Simulation summary

o-HfO₂:Ce (Pca2₁, 12.5% of cations) with the dopants filling successive neighbouring cation planes stacked along [010], no external stress, supercell composition Hf₂₈Ce₄O₆₄ by r2SCAN → lattice parameter a 5.285 Å, b lattice parameter 5.090 Å, c-axis lattice parameter 5.119 Å
non-crystalline Al₂O₃ with 7.2 surface OH groups per square nanometer, reaction [C5H7O2]* + Ru(tmm)(CO)3 → [C5H7O2]Ru(tmm)(CO)2* + CO (Ru(tmm)(CO)3 = tricarbonyl(trimethylenemethane)ruthenium) at a full inhibitor layer of acetylacetone (enol) (bound by Hacac + OH* → C5H7O2* + H2O; 3.6 per nm²), less one molecule per cell,, cell footprint 1.11 nm² by ωB97M-V//r²SCAN+rVV10 (remark: not checked against measurements; an unconfirmed saddle; one patch of a glass that a learned potential made; the slab has a lower form) → ΔE‡ relative to the separated reactants 1.30 eV, activation energy Ea referenced to the adsorbed state 1.82 eV
bare (010) face of alpha-phase MoO₃, ligand transfer O* + COF2 → O-COF* + F*, which hands F to a top Mo atom (originally bonded to 6 O), simulation cell with a 1.29 nm² cross-section parallel to the surface by r²SCAN+rVV10 (remark: not checked against measurements; the slab may be too thin) → adsorption energy before reaction (negative if bound) -0.31 eV, product energy with respect to the separated reactants 0.11 eV, best-site reaction energy, ΔEr, with the separated reactants as the zero of energy -0.14 eV
lanthanum-doped GaN, hexagonal BN-like polymorph with planarity enforced, 33.3% cation-site doping, epitaxially strained to the (0001) plane of the wurtzite phase at +2% biaxial strain, single Ga₃₂La₁₆N₄₈ SQS by r²SCAN+rVV10 (remark: not checked against measurements) → lattice parameter a 3.500 Å, c-axis lattice parameter 5.618 Å
a-InGaZnO₄:O_i, site forming a peroxide in charge state 0, one O bonded to Ga (1.91 Å) and In (2.63 Å), the other to two In (2.17 and 2.24 Å) by HSE06 (remark: a learned potential made the glass; not checked against measurements, and a related check on crystals missed; one site in one model; includes a lasting rearrangement of the glass) → (2-/0) defect level above the top of the valence band 1.36 eV
COH(ads) → CO(ads) + H(ads) on the Ru(0001) surface by harmonic transition-state theory on rev-vdW-DF2 (remark: this method missed its lab check on barriers) → base-10 logarithm of the forward reaction rate constant in s⁻¹ at 200 °C 3.8, base-10 logarithm of the forward reaction rate constant in s⁻¹ at 300 °C 5.3, base-10 logarithm of the forward reaction rate constant in s⁻¹ at 400 °C 6.5, log10(k_rev/s⁻¹) at 300 °C, per site at unit coverages -2.2
TiO₂ in the rutile structure with Ga on 2 of the Ti sites and 1 O site left vacant in 8 formula units, lowest-energy configuration sampled, (001) thin film at 0% biaxial epitaxial strain, space group P1, axes referred to ideal rutile with a ≤ b, monodomain at 0 K and constant strain by PBEsol (remark: the same calculation in r2SCAN+rVV10 missed its lab check; functionals disagree on whether it's polar; the cell is polar, so this may be a frozen ferroelectric's response; undoped rutile TiO2 comes out much too soft) → cross-plane relative permittivity εr from the D–E chord between ±1 MV/cm 59.2, induced polarization along the film normal at E = 1 MV/cm (stiffer bias polarity) 5.07 μC cm⁻², out-of-plane Wst at 1 MV/cm (stiffer field polarity) 2.51 J/cm³
gas-phase reaction Ru(CO)3(tBu-dad) → Ru(CO)3 + tBu-dad, tBu-dad: 1,4-di-tert-butyl-1,4-diazabutadiene by a collision-limit estimate on PBE0-D3(BJ) (remark: not checked against measurements) → upper-limit estimate of log10(k∞ / s⁻¹) at T = 200 °C -8.0, upper-limit estimate of log10(k∞ / s⁻¹) at T = 300 °C -2.9, upper-limit estimate of log10(k∞ / s⁻¹) at T = 400 °C 0.7
titanium (Ti) (P6₃/mmc), Cu diffusion by exchange with a vacancy, Ti-site substitutional–vacancy pair, vacancy also on the Ti site by optB86b-vdW on r²SCAN geometries (remark: the same calculation in r2SCAN missed its lab check on differences between solutes) → Ea for diffusion, equilibrium cv 2.93 eV, Ea for diffusion at constant cv 0.75 eV
reaction Al(acac)(CH3)2* → Al(acac)(CH3)* + CH3* on Rh(111), acac: acetylacetonate by rev-vdW-DF2 (remark: this method missed its lab check; a bond is so stretched that an adsorbate may be little more than its pieces) → intrinsic activation energy of the surface step, from the adsorbed reactant 0.02 eV
amorphous In-Ga-Zn oxide (In:Ga:Zn = 5:1:3), O atom (neighbours In at 2.07 Å (which has 5 O), In at 2.09 Å (6 O), In at 2.20 Å (6 O); 3.6 Å from the defect) at an O vacancy (charge 0; the missing O was bonded to 2 In, 1 Ga and 1 Zn; nearest metals In at 1.6 Å, In at 2.0 Å, Zn at 2.5 Å, Ga at 2.8 Å and Zn at 3.6 Å) by r²SCAN ΔSCF (remark: not checked against measurements; a learned potential made the glass) → O 1s core-level binding energy shift relative to the O average in the defect-free film -0.38 eV
gaseous RuH2(PF3)2, name: dihydridobis(trifluorophosphine)ruthenium by ωB97M-V//ωB97X-D3(BJ) → energy change on relaxation and rearrangement of the cation after vertical ionization -0.81 eV, ΔE_relax (anion, neutral geometry → anion geometry) -0.93 eV
cyclic CCHCHCHCH adsorbed on the Si-terminated TiSi(210) surface (lattice parameters b < c < a) by rev-vdW-DF2 → net atoms-in-molecules (AIM) charge of the adsorbate -1.26 e, ΔΦ upon adsorption (1 adsorbate per 0.97 nm²) -0.36 eV, highest adsorbate normal-mode frequency (harmonic approximation) 3144 cm⁻¹
the reaction AlCl3* → AlCl2* + Cl* on Al/Ni-terminated NiAl(110) by r²SCAN+rVV10//rev-vdW-DF2 (remark: the same calculation in rev-vdW-DF2 missed its lab check) → intrinsic activation energy of the surface step, from the adsorbed reactant 0.31 eV, apparent activation energy relative to the gas-phase reactant -1.52 eV
aqueous [Sn(C₆H₆O₇)(OH)₂(H₂O)₂] complex, distorted octahedral, singlet, ligand bound by 1 alcohol O and 1 carboxyl O, protonated at carboxyl O ×2; ligand, in any protonation state: citrate by B3LYP-D4/C-PCM with no outer waters → bond distance d(O–H) for the H with the most positive atomic charge 0.975 Å, ZPE 545.3 kJ/mol, ligancy of Sn 6
alpha-quartz silicon dioxide (P3₂21), N_{O}-As_{Si}, ground-state configuration in each charge state by DD-r²SCAN (remark: the supercell may bias an open shell's anisotropy; not checked against measurements) → min eig(Pij), elastic dipole tensor, q = +1, EF − E_VBM = 0 (positive for expansion) -2.4 eV, middle eigenvalue of the elastic dipole tensor, charge state +1, EF at the valence band maximum (positive for lattice expansion) -1.1 eV, largest elastic dipole eigenvalue at charge +1, Fermi energy at the valence-band maximum (positive if the lattice expands) 0.6 eV